Simulation summary

compound & symmetry & case & functional & result & experiment \\
\hline
CoAl$_{2}$ & Fm-3m, #225 & - & optB88-vdW & bulk modulus B 117 GPa & - \\
chalcopyrite AgInTe$_{2}$ & - & (100)-plane biaxial strain: -2.4% & M11 & computed VBM–CBM gap 5.07 eV & unstrained AgInTe2 (chalcopyrite, I-42d): band gap = 0.96 eV \\